DFT results

formula & system & functional & remark & result \\
\hline
0.25 ML O(hcp)/Ru(0001)-(2×2) & surface Ru atom (bonded to 9 Ru, and to O of the adsorbate; 1.2 Å below the adsorbate-free surface's top heavy atom) beside intact adsorbed tBuOH, coverage = 0.99/nm2 & r2SCAN on r2SCAN+rVV10 geometries & - & ground-state q_Bader(Ru) 0.15 e; Bader charge on Ru in the core-hole state, including the charge of the hole -0.14 e \\
bare Mo(110) & N atom (in CH3N; bonded to C, and to 3 Mo of the surface) of the adsorbed product of the step NMe2* → NMe* + CH3* (earlier: NMe2 is adsorbed alone), coverage 0.89 per nm² & PBEsol ΔSCF on r2SCAN+rVV10 geometries & not checked against measurements; the product may have lower forms & core-level N 1s binding-energy shift (relative to N bonded to H and 2 C in gaseous HNMe2, after adding the adsorbate-free surface's work function) -2.64 eV \\